- CaIrGaZn (space group R3m): optB88-vdW N(E) within ~0.2 eV of EF 0.591 states/eV per atom, average Fermi velocity 4.298 10⁵ m/s
- Zr2VSe3Te3 (space group P3m1): rVV10 V/N 27.1 A^3/atom
- Ti₂MoAl₅ (space group Pmm2): DFT (r2SCAN) heat of formation -0.37 eV/atom
- MgZnTe₂ (space group P4̄m2), -2.4% uniaxial strain along [001]: PET-MAD-S 1.6 (machine-learned potential) E_strain 1.681 meV atom⁻¹, uniaxial stress (tension positive) -0.688 GPa
- TiNbC (space group I4₁md): hybrid DFT (HSE06) V/N 13.4 A^3/atom
- HfSc₂B₆ (space group P6/mmm): OFR2 N(E) within ~0.2 eV of EF 0.222 states/eV per atom
- GaAl₃PSb₃ (space group Cm): PET-OMat-S (machine-learned potential) Voigt–Reuss–Hill shear modulus 31.01 GPa, Young's modulus (Voigt–Reuss–Hill average) 77.91 GPa, polycrystalline Poisson's ratio ν (Hill average) 0.256, Vickers hardness (empirical model) 4.683 GPa, aggregate compressional wave velocity VP 4.795 km/s, vt (polycrystal) 2.745 km/s
- Mg₄SO₃ (space group Amm2): MACE-MPA-0 (machine-learned potential) Voigt–Reuss–Hill shear modulus 24.64 GPa, Young's modulus (Voigt–Reuss–Hill average) 66.33 GPa, ω_max(Γ) of the simulation cell 512.1 cm-1, energy relative to the composition-weighted average of MgS and MgO in their P42/mnm forms 142.7 meV atom⁻¹, polycrystalline Poisson's ratio ν (Hill average) 0.346, aggregate compressional wave velocity VP 6.545 km/s